Calculated properties

formula & symmetry & case & method & remark & result \\
\hline
rock salt AlN with C on 4.17% of the anion sites and O on 4.17% of the anion sites & - & stress-free, Al48C2N44O2 cell & r²SCAN & the same calculation in r2SCAN+rVV10 missed its lab check & energy relative to the wurtzite phase 333.2 meV per formula unit \\
WC & P-6m2 & interstitial Pd & PBEsol on r2SCAN geometries & not checked against measurements & solution energy (against bulk Pd) 11.22 eV \\
[Ba(C$_{10}$H$_{12}$N$_{2}$O$_{8}$)(H$_{2}$O)$_{2}$]2− in water & - & roughly dodecahedral, singlet, ligand bound by 2 amine N and 4 carboxyl O; ligand, in any protonation state: ethylenediaminetetraacetate & ωB97M-V/SMD//B3LYP-D4 with no outer waters & - & intrinsic atomic orbital charge on Ba 1.81 e; intrinsic atomic orbital charge on the ethylenediaminetetraacetate ligand -3.79 e; mean intrinsic atomic orbital charge per water ligand -0.01 e; intrinsic atomic orbital charge on the most positive H 0.421 e \\
F-43m ZnSe host with arsenic incorporated at 3.12% of the selenium lattice positions (6.9×10²⁰ cm⁻³) & - & periodic array of neutral dopants, at the undoped r2SCAN lattice, no spin-orbit coupling & TASK on r2SCAN geometries & not checked against measurements & Fermi level below the valence band edge (undoped host with as many holes in jellium) 0.145 eV \\
tetragonal (P42/nmc) ZrO2 with Al on 3.12% of the cation sites and H on 1.56% of the anion sites & - & stress-free, one quasi-random Zr31AlO63H cell & HSE06 on r2SCAN+rVV10 geometries & not checked against measurements & highest filled level relative to the polar Pca21 phase's (aligned at the anions) -0.14 eV; lowest empty level relative to the polar Pca21 phase's (aligned at the anions) 0.19 eV \\
perovskite SrZrO$_{3}$:Y,F (1 Y_Zr + 1 F_O per 8 f.u.) & - & lowest arrangement found, stress-free, space group P1, pseudocubic axes a ≤ b ≤ c & PBEsol & not checked against measurements; includes local shifts around the defects & mean polar displacement of Zr along a 0.016 Å; mean polar displacement of Zr along b 0.002 Å; mean polar displacement of Zr along c 0.007 Å \\
C1 Mo2 & Pbcn, #60 & vacancy-mediated migration of Ir, on Mo's site, paired with a vacancy of Mo, axes a < c < b & optB86b-vdW on r2SCAN geometries & not checked against measurements; activation energies built on it missed their lab check & migration barrier (along [001]) 2.70 eV; upper bound on the migration barrier (within the (010) plane) 2.78 eV; upper bound on the migration barrier (in all three dimensions) 2.78 eV; top of the highest hop in which the guest moves (above the lowest guest-vacancy pair) 2.34 eV \\
Ge(111) with a full H monolayer, one per outermost Ge, plus 0.8 adsorbed O per nm² & - & reaction O(g) → O(surface), 1.25 nm² cell & rev-vdW-DF2//r2SCAN+rVV10 & r2SCAN+rVV10 missed its lab check on metals & mean reaction energy (from zero up to this coverage) -5.57 eV \\
Mg1 O1 & Fm$\bar{3}$m, #225 & substitutional Ni impurity at the Mg site (Ni$_{Mg}$), charge +2, atom: Mg with 6 O at 2.04 to 2.35 Å, 4.3 Å from the defect & PBEsol ΔSCF on r2SCAN geometries & such values missed their lab check, which had only other elements; the frozen core may make Mg's shifts 10 to 20% too large & core-level Mg 2p binding-energy shift (relative to the perfect crystal) 0.77 eV \\
Si(001)-(2×1) slab with the remaining surface sites passivated by hydrogen & - & gain peak (mostly the Si-H stretch of SiH bonded to three Si) in the infrared difference spectrum (after less before, reacting groups only, field normal to the surface, 20 cm-1 line width) of the step H2O(g) → OH* + H* (at the two atoms of one dimer (bare Si and bare Ge)), 2.4 nm² cell & r2SCAN+rVV10 & not checked against measurements; the product may have lower forms & infrared intensity gained (per cell, as that of one line of the same height) 21 km/mol \\
hydroxylated (0001) surface of α-quartz SiO$_{2}$ with 9.7 geminal silanol groups nm⁻² & - & etch step (*O)2SiF2 + HF(g) → (*O)SiF3 + *OH (HF breaking the Si-O back bond, with a neighbouring group of the surface as the proton's relay), 1.44 nm² cell & ωB97M-V//r2SCAN+rVV10 with a CCSD(T) cluster correction & r2SCAN+rVV10 missed its lab check on barriers; a higher saddle may lie on the way; the saddle covers only a later part of the step & activation barrier (from the adsorbed state) 1.37 eV \\
Nb2N & P-31m & Au on N's site, the lowest of the inequivalent sites & PBEsol on r2SCAN geometries & not checked against measurements & solution energy (against bulk Au and N2) 8.48 eV \\